We ran r2SCAN+rVV10//rev-vdW-DF2 on the elementary step SiH₃Cl* → SiH₃* + Cl* on the Ni/Si-terminated NiSi(111) surface precovered by 0.6 iPr-dad nm⁻² (1.54 nm² cell, iPr-dad: 1,4-diisopropyl-1,4-diazabutadiene) (remark: the same calculation in rev-vdW-DF2 missed its lab check on clean surfaces' barriers; the saddle is mainly another motion than the bond's breaking; further bonds break past the saddle) and found that its reverse activation barrier from the separately adsorbed products is 1.72 eV and its energy of the transition state relative to the gas-phase reactant is -0.27 eV.
We ran HSEsol on As on Si's site next to Ga on Si's site in alpha-quartz SiO2 [P3221] (in its lowest form at each charge) (remark: the pair may not be bound; its two charges lie on unlike sites or axes; not checked against measurements) and found that its transition level above valence band (0/-2) is 5.48 eV, its pressure coefficient of the transition level's height above the valence band (0/-2) is 65 meV/GPa and its pressure coefficient of the transition level's depth below the conduction band (0/-2) is 39 meV/GPa.
We ran HSE06 hybrid DFT on Si on Ga's site next to interstitial H in zinc-blende GaAs [F-43m] (charge +1, spin 1/2, about C3v symmetry, nucleus: Ga with 4 As at 2.43 to 2.45 Å, 2.43 Å from the atom with the most spin, mean of 3 alike) (remark: this charge is never the stable one; the isotropic part lacks core polarization) and found that its isotropic ⁶⁹Ga hyperfine coupling a is -41.1 MHz and its axial ⁶⁹Ga hyperfine coupling b (A∥ = a + 2b) is -1.40 MHz.
When the recoil ejection of Cl from the surface of rearranged form of bare monoclinic HfO2(001), then modified (added HCl: 0.9 per nm²) (kick along the outward normal to the Cl atom, which has 2 Cl-Hf bonds to the surface and lies 0.86 Å below the highest atom, 1.06 nm² cell at 0 K, one trajectory after a recoil of 6.909 eV) is calculated with r2SCAN molecular dynamics (remark: the fragment may still share charge with the slab where its flight was stopped), the force pulling the Cl back (at 77.71 fs) is 0.91 eV/Å and the force pulling the Cl back (at 94.21 fs) is 0.55 eV/Å.
When Co₂(CO)₈/Si₂Cl₆/H₂ thermal ALD of CoSi₂ (dosed in that order) on Co/Si-terminated CoSi₂(110) (doses: 10 Pa for 2 s then 100 Pa for 10 s then 100 Pa for 10 s, with 5 s purges) is calculated with a mean-field microkinetic model on rev-vdW-DF2 (worse than guessing on published processes) (remark: this model missed its lab check; growth from the precursor alone may be false; the model has no sink for the precursor's carbon, so any that stays limits growth; no growth of CoSi2; that may be false, as this functional puts deposition too far uphill), the net Co growth per cycle (100 °C) is 0.00 atoms/nm², the net Si growth per cycle (100 °C) is 0.00 atoms/nm², the net Co growth per cycle (200 °C) is 0.13 atoms/nm² and the net Si growth per cycle (200 °C) is 0.00 atoms/nm².
We ran r2SCAN + T-matrix and Boltzmann transport on a manganese-for-silicon substitution in 4H-SiC [P6₃mc] (4H, Si(k) site, charge state -1, 4 unpaired electrons, free-carrier scattering neglected, defect concentration 1 × 10²⁰ cm⁻³) (remark: this method missed its lab check on dopants that give free carriers; the defect's scattering is probably a little low; leaves out scattering by the defect's spin or reorientation; rough, as its electronic state depends on the k-points; sensitive to a small gap between the defect's levels) and found that its mean phonon-defect scattering rate (2 THz) is 0.78 ns⁻¹, its mean phonon-defect scattering rate (3 THz) is 5.2 ns⁻¹, its mean phonon-defect scattering rate (4 THz) is 34 ns⁻¹, its mean phonon-defect scattering rate (6 THz) is 230 ns⁻¹, its mean phonon-defect scattering rate (8 THz) is 150 ns⁻¹ and its mean phonon-defect scattering rate (12 THz) is 100 ns⁻¹.
We ran HSE06 hybrid DFT on a Si vacancy near the nitrided SiO₂/4H-SiC interfaces on both polar faces (0.6 Å into the 4H-SiC from interface 1, the Si face, (0001), of 4H-SiC against nitrided SiO2, at a site bonded to 3 C + 1 N) (remark: one site in one model; this method missed its lab check) and found that its effective correlation energy U (charge -3) is 0.53 eV.
When beryllium diffusion by exchange with a vacancy in NiAl [Pm3̄m] (substitutional on the Al site, paired with V_Al) is calculated with PBEsol on r2SCAN geometries (remark: not checked against measurements; in the lowest pair an atom of Ni has filled the Al vacancy and left its own site empty), the solute-vacancy binding energy (positive if they attract) is 0.01 eV.
We ran harmonic transition-state theory on rev-vdW-DF2 on the surface reaction MoO(OH)Br₂* + H* → MoOBr₂* + H₂O* on an Mo/Si-terminated tetragonal MoSi₂(110) slab (remark: this method missed its lab check on barriers; the saddle is only one stage's, and another may be higher; DFT didn't follow the whole path) and found that its log10 of the forward rate constant in s⁻¹ (200 °C, per site at unit coverages) is -6.4, its log10 of the forward rate constant in s⁻¹ (300 °C, per site at unit coverages) is -3.0, its log10 of the forward rate constant in s⁻¹ (400 °C, per site at unit coverages) is -0.7 and its log10 of the backward rate constant in s⁻¹ (300 °C, per site at unit coverages) is 1.9.
We ran r2SCAN meta-GGA on an O vacancy near the interface of amorphous La2O3 on amorphous HfO2 (1.3 Å into the amorphous HfO2 from interface 1, at a site bonded to 3 Hf + 1 La) (remark: one site in one model; a nearby site is lower; a lower state of another sort isn't counted; includes a wider rearrangement of the stack; the same calculation in HSE06 missed its lab check) and found that its effective correlation energy U (charge 0) is 0.72 eV.
When the removal of one surface atom as SiCl(g) on Si0.5Ge0.5(100)-(2×1), with one Cl on each dimer atom, after adsorbing 13.1 O per nm² (1.23 nm² cell) is calculated with rev-vdW-DF2//r2SCAN+rVV10 (remark: not checked against measurements; a rebuilt layer, which a real surface needn't reach; an upper bound; one random arrangement of the alloy), the removal energy (at the easiest site found, with any ligands taken from the surface) is 6.05 eV.
We ran ωB97M-V//r2SCAN+rVV10 on the reaction Hf* + F* + CH3OH(g) → Hf(OCH3)* + HF(g) at a top Hf atom (originally bonded to 6 F; already out on the surface, 6.3 Å from its lattice site) on F-terminated m-HfO₂(1̄11) (18.3 F nm⁻²) (rebuilt surface structure, A_cell = 1.31 nm²) (remark: not checked against measurements; includes a rearrangement of the surface; the surface has many rebuilt forms, and lower ones may exist; the surface is metastable, as it has a lower form) and found that its reaction energy of the ligand's uptake is 0.05 eV.
We ran PBEsol on rescaled r2SCAN geometries on Cᵢ diffusion in TiSi₂ [Cmcm] (remark: not checked against measurements) and found that its migration barrier for diffusion along [001] (without zero-point energy) is 1.75 eV and its migration barrier for diffusion along [001] (with zero-point energy from r2SCAN) is 1.71 eV.
We ran r2SCAN+rVV10 on the band of the Ru-N stretch of NH bonded to Ru and Si (mixed with the skeletal bend at Si bonded to four N; one mode per cell) at the reacting site after the step N-H* + Ru(EtCp)(dmpd) → N-Ru(EtCp)* + Hdmpd (dmpd = 2,4-dimethylpentadienyl) on β-Si₃N₄(0001) surface terminated with 6.0 NH₂ and 6.0 NH per nm² (cell area 1.5 nm²) (remark: not checked against measurements; the product may have lower forms; less sure, as it couples to atoms that were held) and found that its infrared intensity (per cell, field normal to the surface) is 14 km/mol.
When diffusion of In along the (112̄2)[11̄00] symmetric tilt GB in hcp Ru is calculated with DFT (PBEsol) (remark: the same calculation in r2SCAN missed its lab check), the energy of the substitutional In above the most stable state of In there is 0.00 eV and the energy of the pair of substitutional In and a vacancy on Ru sites above the most stable state of In there is 1.91 eV.
When a nitrogen-for-oxygen substitution next to a nitrogen-for-oxygen substitution in InGaZnO₄ [P2/m] (Ga and Zn ordered in rows, charge +2, spin 1, on the O site with 2 Ga and 2 Zn at a mean 1.99 Å and the O site with 3 In and 1 Zn at a mean 2.12 Å, about C1 symmetry, nucleus: N with 1 N at 1.29 Å, 1 Ga at 2.00 Å and 2 Zn at 2.08 to 2.19 Å, part of the defect, 1.29 Å from the atom with the most spin) is calculated with DD-PBE0 on HSE06 geometries (remark: the ground state is unsure), the isotropic ¹⁴N hyperfine coupling a is 12.7 MHz, the axial ¹⁴N hyperfine coupling b (A∥ = a + 2b) is -9.27 MHz, the quadrupole coupling eQVzz/h of ¹⁴N is 1.29 MHz and the net spin on the atom (in its Voronoi cell) is 0.684 electrons.